First-principles data

Formula, Space group, System, Functional, Remark, Result
PtAl2, No. 225, "freestanding [110]-oriented nanowire, 0.56 nm in diameter,, 6 atoms per unit cell, composition Al4Pt2, T = 300 K, transport along the wire axis", PBEsol on rescaled r2SCAN geometries, not checked against measurements; partly reconstructed from the ideal cut; very sensitive to the Fermi level, Sharvin conductance 3.56 G₀; ballistic conductance normalised to cross-sectional area 1.12 ×10¹⁵ S/m²; conductance per unit cross section relative to bulk in the ballistic limit 1.26; ratio of electrical conductivity to that of the bulk for a common constant relaxation time 0.836
TiSi2, Cmcm, "free-standing 0.78 nm diameter [100] nanowire, 12 atoms per repeat, as Ti4Si8, 300 K, current along the wire", PBEsol on rescaled r2SCAN geometries, not checked against measurements, Sharvin conductance 2.91 G₀; ballistic conductance normalised to cross-sectional area 0.473 ×10¹⁵ S/m²; conductance per unit cross section relative to bulk in the ballistic limit 1.25; ratio of electrical conductivity to that of the bulk for a common constant relaxation time 0.721; percentage of ballistic conductance carried by majority-spin electrons 40 %